{"compound": "porous organosilicate glass (SiCOH) with two methyl groups to three Si (modelled as Si27C18O45H54)", "system": "one Ne atom, at one cell's bottleneck, centred 2.72 Å from the nearest atom of the undisturbed glass, closest contact Ne to H 2.74 Å", "method": "rev-vdW-DF2 on r²SCAN+rVV10 geometries", "remark": "not checked against measurements; the glass is a bond-switching model; the top is approximate, as no saddle converged", "Ea for permeation (highest transition state on the easiest route through the glass vs. the free gas) [eV]": -0.03, "migration barrier from the lowest-energy site to the highest saddle point on the most favorable path through the glass [eV]": 0.03}